Simulation summary

- otherwise H-covered 4H-SiC(000-1) with bilayer steps, reaction H(g) + CH3* → CH4(g) (abstraction by a radical) at a surface Si atom at a step's edge, a neighbouring Si bears H, 2.62 nm² cell: transition-state theory on ωB97M-V//r²SCAN+rVV10 (remark: r2SCAN+rVV10 missed its lab check on barriers) log10 of the reaction rate per free site in s⁻¹ from the gas at 1 Torr and 1100 °C 1.4, log10 of the reaction rate per free site in s⁻¹ from the gas at 1 Torr and 1350 °C 2.1, log10 of the reaction rate per free site in s⁻¹ from the gas at 1 Torr and 1600 °C 2.6
- Si2 Ti1 in No. 63, free-standing (001) nanofilm (thickness 1.07 nm), 6 atomic layers: PBEsol on rescaled r²SCAN geometries Fermi-level DOS per atom 0.301 states/(eV atom)
- α-cristobalite SiO2(101) slab bearing 4.9 single silanols (≡Si-OH) per square nanometer of surface, gain peak (mostly the bend of OH bonded to Hf and Si) in the infrared difference spectrum (after less before, reacting groups only, field normal to the surface, 20 cm-1 line width) of the step O-HfCl3* + H2O2 → O-HfCl2(OOH)* + HCl (earlier: HfCl4 binds at O-H and loses Cl as HCl), 1.6 nm² cell: r²SCAN+rVV10 (remark: such values missed their lab check in r2SCAN+rVV10; the product may have lower forms) harmonic wavenumber 1185 1/cm
- ordered Mg0.5Zn0.5O in No. 26, Nb_Zn defect, an ordered alloy, in the growth that favours it most, with chemical potentials relative to the elements of -2.41 eV for Nb and 0 eV for Zn: r²SCAN with HSE06 band edges (remark: the host itself is unstable; the chemical potentials are unsure; an unsure finite-size correction; not checked against measurements) E_form at the VBM (q = +3) -5.71 eV, E_form at the VBM (q = +2) -3.43 eV, formation energy with the Fermi level at midgap 0.09 eV
- a-SiO2 on a-InGaZnO4 (model 2), Sn on Ga's site with added F (charge 0; 5.0 Å into the amorphous InGaZnO4 from the interface; nearest its centre are F at 1.0 Å, Sn at 1.0 Å and O at 2.0 Å) in a stack: PBEsol on HSE06 geometries (remark: atoms' shifts narrowly missed their lab check; one small model of the interface) initial-state contribution to the defect-induced Zn 2p binding-energy shift of an atom 3.1 Å from the defect's center -0.39 eV, defect-induced O 1s XPS binding energy shift in the initial-state approximation for the one atom of the lower-valued of 2 types located 3.1 Å from the center of the defect -0.03 eV, change in O 1s binding energy on introducing the defect (initial-state model, single atom, higher in value of 2 kinds of site 3.1 Å from the defect centre) 0.66 eV, initial-state contribution to the defect-induced O 1s binding-energy shift of an atom 3.2 Å from the defect's center 0.04 eV, initial-state contribution to the defect-induced O 1s binding-energy shift of an atom 3.3 Å from the defect's center -0.34 eV, initial-state contribution to the defect-induced O 1s binding-energy shift of an atom 3.4 Å from the defect's center 0.35 eV
- HCOOH adsorbed on Si0.5Ge0.5(100), with OH on each dimer's Si and H on its Ge, on alternate sides of the row, coverage 0.82 per nm², intact: r²SCAN+rVV10 (remark: one random arrangement of the alloy) q_ads (Bader, net) -0.02 e, ΔE_vac on adsorption -0.01 eV
- vapor-phase ligand metathesis of InF3 with SiH(CH3)3 giving InHF2 and SiF(CH3)3: ωB97M-V//ωB97X-D3(BJ) quantum tunnelling correction factor at 100 °C from the Eckart model for the highest transition state 1, quantum tunnelling correction factor at 200 °C from the Eckart model for the highest transition state 1, quantum tunnelling correction factor at 300 °C from the Eckart model for the highest transition state 1, quantum tunnelling correction factor at 400 °C from the Eckart model for the highest transition state 1
- IrSi in Pnma, Sn on Si's site, rich limits set by the pure elements or spontaneous vacancies, ignoring other compounds: optB86b-vdW on r²SCAN geometries (remark: not checked against measurements) Sn impurity formation energy in the Ir-rich limit, referenced to bulk Sn 0.07 eV, Sn impurity formation energy in the Si-rich limit, referenced to bulk Sn 1.37 eV
- solid Sc(C9H15O2)3 (C9H15O2 has SMILES CCCCC(C(C)=O)=C(C)[O-]), molecular crystal, space group P-1, 2 formula units per primitive cell, hypothetical packing copied from the Co analogue: rev-vdW-DF2 ⟨Sc–O⟩ 2.089 Å, intermolecular d_min(O···H) 2.38 Å, intermolecular d_min(H···H) 2.15 Å, intermolecular d_min(C···H) 2.79 Å, intermolecular d_min(Sc···C) 4.38 Å
- YF3 (010) surface, reaction YI* + F* + HI(g) → YI2* + HF(g) at a top Y atom (originally bonded to 8 F), 1.66 nm² cell: HSE06-D3(BJ)//r²SCAN+rVV10 (remark: not checked against measurements) energy change on ligand uptake -0.06 eV
- Si(111):H (1 H per top Si) + 3.5 HCl/nm², recoil ejection of SiH3 from the surface, kick along the outward normal to the group SiH3 as a whole, which has 1 Si-Si bond to the surface and whose Si lies 0.89 Å below the highest atom, 1.15 nm² cell at 0 K: r2SCAN length of its Si-Si bond to the surface (before the kick) 2.35 Å, mean internal Si-H bond length of the group before the kick 1.48 Å, initial net Bader charge of the group 0.11 e
- bare Ru(0001), band of the antisymmetric C-H stretch of CH3 bonded to Si (3 modes per cell) at the reacting site after the step SiMe3* → SiMe2* + Me* (earlier: SiMe3(NMe2) dissociates at its bond to NMe2), 1.0 nm² cell: PBEsol (remark: the product may have lower forms) bond length averaged over the stretching bonds 1.103 Å